First-principles data

Task: estimate the scalar-relativistic r²SCAN result for a pair of neutral O and Tl atoms in vacuum (lowest-lying state found, central collision (b = 0), energy in the centre-of-mass frame) (remark: not checked against measurements).
Answer: closest-approach distance at 1000 eV 0.502 Å and closest-approach distance at 3000 eV 0.3384 Å

Q: What does scalar-relativistic CCSD(T) give for an isolated pair of neutral He and Mo atoms (lowest electronic state found, head-on collision, by centre-of-mass energy) (remark: not checked against measurements)?
A: The closest-approach distance at 1000 eV is 0.2626 Å and the closest-approach distance at 3000 eV is 0.1476 Å.

Task: estimate the scalar-relativistic MP2 result for a pair of neutral N and Sr atoms in vacuum (lowest-lying state found, central collision (b = 0), energy in the centre-of-mass frame) (remark: not checked against measurements; less sure, as one determinant describes the pair poorly).
Answer: closest-approach distance at 30 eV 1.067 Å

Task: estimate the scalar-relativistic CCSD(T) result for a pair of neutral K and Ir atoms in vacuum (lowest-lying state found, central collision (b = 0), energy in the centre-of-mass frame) (remark: not checked against measurements; lacks spin-orbit coupling, which matters here).
Answer: closest-approach distance at 1 eV 1.933 Å, closest-approach distance at 3 eV 1.765 Å, closest-approach distance at 10 eV 1.549 Å, closest-approach distance at 30 eV 1.331 Å and closest-approach distance at 100 eV 1.072 Å

Task: estimate the scalar-relativistic r²SCAN result for an isolated pair of neutral F and S atoms (lowest electronic state found, head-on collision, by centre-of-mass energy) (remark: not checked against measurements).
Answer: closest-approach distance at 1000 eV 0.3431 Å and closest-approach distance at 3000 eV 0.2103 Å

Task: estimate the scalar-relativistic Hartree-Fock result for a pair of neutral Cu and Br atoms in vacuum (lowest-lying state found, central collision (b = 0), energy in the centre-of-mass frame) (remark: not checked against measurements).
Answer: closest-approach distance at 1000 eV 0.581 Å and closest-approach distance at 3000 eV 0.4042 Å

Q: What does scalar-relativistic PBE0 give for a pair of neutral Ba and La atoms in vacuum (lowest-lying state found, central collision (b = 0), energy in the centre-of-mass frame) (remark: not checked against measurements)?
A: The closest-approach distance at 1000 eV is 0.750 Å and the closest-approach distance at 3000 eV is 0.538 Å.

Task: estimate the scalar-relativistic r²SCAN result for an isolated pair of neutral Co and Ir atoms (lowest electronic state found, head-on collision, by centre-of-mass energy) (remark: not checked against measurements; r2SCAN's free Co atom has a configuration that isn't the lowest in CCSD(T); lacks spin-orbit coupling, which matters here).
Answer: closest-approach distance at 1 eV 1.665 Å, closest-approach distance at 3 eV 1.604 Å, closest-approach distance at 10 eV 1.471 Å, closest-approach distance at 30 eV 1.289 Å and closest-approach distance at 100 eV 1.063 Å